DFT results

low-density a-InGaZnO4 model with ρ = 4.75 g·cm⁻³, O atom (bonded to 1 In, 1 Ga and 1 Zn; 2.75 Å from the defect) at an O vacancy holding one H (charge -1; as H on metal; the missing O was bonded to 2 In and 1 Zn; nearest metals In at 2.1 Å, In at 2.1 Å, Zn at 2.2 Å, Zn at 2.7 Å and Zn at 3.6 Å) / r2SCAN meta-GGA (remark: such values missed their lab check; a learned potential made the glass; metals trap two of the electrons, and in HSE06 such forms are almost never as stable as charge +1) / ¹⁷O NMR quadrupolar coupling parameter C_Q: -5.35 MHz / electric field gradient asymmetry parameter: 0.82